Calculated properties

When ordered Hg0.75Cd0.25Se (space group Pmn21) is calculated with r²SCAN+rVV10, the elongation of the equilibrium shape is 1.41, the flatness of the equilibrium shape is 1.118, the share of the equilibrium shape on its main form of face is 38 %, the mean surface energy of the equilibrium shape is 0.32 J/m², the formation energy of a 5 nm particle is -0.271 eV per atom and the sphericity of the equilibrium shape is 0.92. When ScWSi (space group Pnma) is calculated with r²SCAN+rVV10, the elongation of the equilibrium shape is 1.03, the flatness of the equilibrium shape is 1.12, the share of the equilibrium shape on its main form of face is 30 %, the mean surface energy of the equilibrium shape is 2.465 J/m², the formation energy of a 5 nm particle is -0.252 eV per atom and the sphericity of the equilibrium shape is 0.95. We ran r2SCAN on scheelite SrWO4 (space group I41/a) and found that its elongation of the equilibrium shape is 1, its flatness of the equilibrium shape is 1.18, its share of the equilibrium shape on its main form of face is 38 %, its mean surface energy of the equilibrium shape is 0.63 J/m², its formation energy of a 5 nm particle is -2.818 eV per atom and its sphericity of the equilibrium shape is 0.94. We ran r2SCAN on Sc6As5Se (space group C2/m) and found that its elongation of the equilibrium shape is 1, its flatness of the equilibrium shape is 1, its mean surface energy of the equilibrium shape is 0.70 J/m², its formation energy of a 5 nm particle is -1.540 eV per atom and its sphericity of the equilibrium shape is 0.81. We ran r2SCAN on La2ZrO5 (space group Pnma) and found that its elongation of the equilibrium shape is 1.04, its flatness of the equilibrium shape is 1.11, its share of the equilibrium shape on its main form of face is 46 %, its mean surface energy of the equilibrium shape is 0.95 J/m², its formation energy of a 5 nm particle is -3.618 eV per atom and its sphericity of the equilibrium shape is 0.886. We ran r2SCAN on YMn2Si2 (space group I4/mmm) and found that its elongation of the equilibrium shape is 1, its flatness of the equilibrium shape is 1.17, its mean surface energy of the equilibrium shape is 1.65 J/m², its formation energy of a 5 nm particle is -0.422 eV per atom and its sphericity of the equilibrium shape is 0.94. When ScGa2 (space group Imma) is calculated with r²SCAN+rVV10, the elongation of the equilibrium shape is 1.04, the flatness of the equilibrium shape is 1.12, the share of the equilibrium shape on its main form of face is 38 %, the mean surface energy of the equilibrium shape is 1.348 J/m², the formation energy of a 5 nm particle is -0.457 eV per atom and the sphericity of the equilibrium shape is 0.95. When ordered Hf0.25Zr0.75O2 (space group I-42m) is calculated with r2SCAN, the elongation of the equilibrium shape is 1, the flatness of the equilibrium shape is 1.183, the mean surface energy of the equilibrium shape is 1.37 J/m², the formation energy of a 5 nm particle is -3.599 eV per atom and the sphericity of the equilibrium shape is 0.92. When Sn5Se6 (space group C2/m) is calculated with r²SCAN+rVV10, the elongation of the equilibrium shape is 1.01, the flatness of the equilibrium shape is 1.05, the share of the equilibrium shape on its main form of face is 26 %, the mean surface energy of the equilibrium shape is 0.333 J/m², the formation energy of a 5 nm particle is -0.352 eV per atom and the sphericity of the equilibrium shape is 0.95. When Zr2O (space group P312) is calculated with r2SCAN, the elongation of the equilibrium shape is 1, the flatness of the equilibrium shape is 1.06, the share of the equilibrium shape on its main form of face is 40 %, the mean surface energy of the equilibrium shape is 1.76 J/m², the formation energy of a 5 nm particle is -1.733 eV per atom and the sphericity of the equilibrium shape is 0.94. When Na2Zn2C12O12·2H2O (space group P21/c) is calculated with r2SCAN, the elongation of the equilibrium shape is 1.59, the flatness of the equilibrium shape is 1.707, the share of the equilibrium shape on its main form of face is 40 %, the mean surface energy of the equilibrium shape is 0.31 J/m², the formation energy of a 5 nm particle is -1.005 eV per atom and the sphericity of the equilibrium shape is 0.81. When inverse spinel Zn2SnO4 (space group Imma) is calculated with r2SCAN, the elongation of the equilibrium shape is 1.05, the flatness of the equilibrium shape is 1.24, the share of the equilibrium shape on its main form of face is 25 %, the mean surface energy of the equilibrium shape is 1.29 J/m², the formation energy of a 5 nm particle is -1.598 eV per atom and the sphericity of the equilibrium shape is 0.942. We ran r2SCAN on Sr2Cu2ZrS5 (space group C2/m) and found that its elongation of the equilibrium shape is 1.44, its flatness of the equilibrium shape is 1.39, its share of the equilibrium shape on its main form of face is 45 %, its mean surface energy of the equilibrium shape is 0.46 J/m², its formation energy of a 5 nm particle is -1.564 eV per atom and its sphericity of the equilibrium shape is 0.82. When Hf4C3N (space group R-3m) is calculated with r2SCAN, the elongation of the equilibrium shape is 1, the flatness of the equilibrium shape is 1, the share of the equilibrium shape on its main form of face is 98 %, the mean surface energy of the equilibrium shape is 1.814 J/m², the formation energy of a 5 nm particle is -1.134 eV per atom and the sphericity of the equilibrium shape is 0.81. When Ti3WC4 (space group I4/mmm) is calculated with r2SCAN, the elongation of the equilibrium shape is 1.01, the flatness of the equilibrium shape is 1, the mean surface energy of the equilibrium shape is 1.618 J/m², the formation energy of a 5 nm particle is -0.639 eV per atom and the sphericity of the equilibrium shape is 0.81. We ran r²SCAN+rVV10 on Sc4Sn3 (space group I-43d) and found that its elongation of the equilibrium shape is 1, its flatness of the equilibrium shape is 1, its share of the equilibrium shape on its main form of face is 59 %, its mean surface energy of the equilibrium shape is 1.41 J/m², its formation energy of a 5 nm particle is -0.499 eV per atom and its sphericity of the equilibrium shape is 0.98. We ran r2SCAN on UCu2Si2 (space group I4/mmm) and found that its elongation of the equilibrium shape is 1, its flatness of the equilibrium shape is 1.19, its mean surface energy of the equilibrium shape is 1.575 J/m², its formation energy of a 5 nm particle is -0.233 eV per atom and its sphericity of the equilibrium shape is 0.94. When CuAuF5 (space group P-1) is calculated with r2SCAN (remark: with most of the surface rearranged), the elongation of the equilibrium shape is 1.46, the flatness of the equilibrium shape is 1.91, the share of the equilibrium shape on its main form of face is 37 %, the mean surface energy of the equilibrium shape is 0.283 J/m², the formation energy of a 5 nm particle is -1.434 eV per atom and the sphericity of the equilibrium shape is 0.79. We ran r2SCAN on ScCrB4 (space group Pbam) and found that its elongation of the equilibrium shape is 1.04, its flatness of the equilibrium shape is 1.05, its share of the equilibrium shape on its main form of face is 38 %, its mean surface energy of the equilibrium shape is 2.878 J/m², its formation energy of a 5 nm particle is -0.529 eV per atom and its sphericity of the equilibrium shape is 0.93. When β-Nb2N (space group P-31m) is calculated with r2SCAN, the elongation of the equilibrium shape is 1.08, the flatness of the equilibrium shape is 1, the share of the equilibrium shape on its main form of face is 48 %, the mean surface energy of the equilibrium shape is 2.58 J/m², the formation energy of a 5 nm particle is -0.777 eV per atom and the sphericity of the equilibrium shape is 0.95. When Rb3In2Bi3 (space group Cmcm) is calculated with r²SCAN+rVV10, the elongation of the equilibrium shape is 1.32, the flatness of the equilibrium shape is 1.719, the share of the equilibrium shape on its main form of face is 41 %, the mean surface energy of the equilibrium shape is 0.30 J/m², the formation energy of a 5 nm particle is -0.329 eV per atom and the sphericity of the equilibrium shape is 0.86. When CuIn2PS2 (space group I-4m2) is calculated with r2SCAN, the elongation of the equilibrium shape is 1, the flatness of the equilibrium shape is 2.03, the share of the equilibrium shape on its main form of face is 41 %, the mean surface energy of the equilibrium shape is 0.47 J/m², the formation energy of a 5 nm particle is -0.443 eV per atom and the sphericity of the equilibrium shape is 0.83. When Ta2S (space group P4/nmm) is calculated with r²SCAN+rVV10, the elongation of the equilibrium shape is 1, the flatness of the equilibrium shape is 5.26, the share of the equilibrium shape on its main form of face is 69 %, the mean surface energy of the equilibrium shape is 0.83 J/m², the formation energy of a 5 nm particle is -0.526 eV per atom and the sphericity of the equilibrium shape is 0.62. We ran r2SCAN on ordered Ta0.75Nb0.25C (space group Cmmm) and found that its elongation of the equilibrium shape is 1, its flatness of the equilibrium shape is 1.038, its share of the equilibrium shape on its main form of face is 66 %, its mean surface energy of the equilibrium shape is 1.65 J/m², its formation energy of a 5 nm particle is -0.507 eV per atom and its sphericity of the equilibrium shape is 0.81.